According to HSE06, N_O in amorphous In-Ga oxide (In:Ga = 2:1) (average of 4 substituted O sites with 1 In and 2 Ga neighbors) (remark: a learned potential made the glass; not checked against measurements, and a related check on crystals missed; the RPA puts such levels lower in energy) has a (−1/+1) defect level below the bottom of the conduction band of 0.31 eV.